{"compound": "Rb2CaBr4", "space_group": "#139", "method": "DFT (r2SCAN)", "theoretical band gap Eg [eV]": 4.79}